According to DFT (r2SCAN), a Si dangling bond (backed by two Ge and one O) with added SH near the interface of HfO2/SiO2 on Si0.75Ge0.25(001) strained to Si (0.4 Å inside Si₀.₇₅Ge₀.₂₅ from its lower (001) interface with SiO₂ (interface 4)) (remark: one site in one model; shallow levels aren't counted; a lower structure may be missing) has a stable charge across the gap of Si0.75Ge0.25 of 0.00 e.

According to TASK, an O dangling bond (backed by one Si) near the interface of SiO2 on Si0.75Ge0.25(001) strained to Si (5.4 Å deep in a-SiO₂, measured from interface 1) (remark: one site in one model; shallow levels aren't counted) has a stable charge across the gap of Si0.75Ge0.25 of -1 e.

According to HISS, N on Si's site with added H near the interface of pseudomorphic Si0.75Ge0.25 on Si(001) (3.7 Å from interface 1 on the Si side) (remark: one site in one model; shallow levels aren't counted) has a stable charge across the gap of Si0.75Ge0.25 of 0.00 e.